Simulation summary

Within DFT-PBEsol, the band of the O-H stretch of OH bonded to Si (3 modes per cell) at the reacting site before the step O-H* + Hf(OMe)4 → O-Hf(OMe)3* + MeOH on SiO$_{2}$(101) (α-cristobalite, 4.9 single silanols/nm²) (cell covering 1.6 square nanometres) (remark: such values missed their lab check in r2SCAN+rVV10) is found to have a harmonic band position averaged over modes with intensities as weights of 3588 cm^-1.
The band of the wag of SiH2 bonded to two Si (one mode per cell) at the reacting site before the step H* + H* → H2(g) (with one atom from each of two neighbouring top atoms that aren't dimerised (SiH-H and GeH-H); each site atom also has an outer H) on Si(001)-(2×1) surface covered with adsorbed hydrogen (cell covering 2.4 square nanometres) was studied in DFT-PBEsol, where its harmonic wavenumber equals 617 cm^-1.